PBEsol on HSE06 geometries run on polar-oriented Al₀.₂₅Ga₀.₇₅N with Si₃N₄ overlayers, N vacancy (charge +3; 1.2 Å into the amorphous Si3N4 from the interface at the metal face (0001) of Al0.25Ga0.75N; nearest its centre are Si at 2.1 Å, Ga at 2.3 Å and N at 2.5 Å) in a stack (remark: atoms' shifts narrowly missed their lab check; one small model of the interface) finished: defect-induced chemical shift of the nitrogen 1s binding energy (initial state, one atom, higher-valued of 2 environments at 2.9 Å from the defect centre) = 1.46 eV, defect-induced N 1s BE shift in the initial-state approximation (one atom, 3.0 Å from the defect center) = 1.22 eV, defect-induced initial-state N 1s binding-energy shift averaged over 2 atoms 3.1 Å from the defect center = 1.28 eV, defect-induced N 1s BE shift without final-state effects (one atom 3.2 Å from the defect center, lower signed value of the 2 site types there) = 1.14 eV, defect-induced chemical shift of the nitrogen 1s binding energy (initial state, one atom, higher-valued of 2 environments at 3.2 Å from the defect centre) = 1.28 eV, defect-induced Si 2p BE shift without final-state effects (one atom 3.3 Å from the defect center, lower signed value of the 2 site types there) = 1.34 eV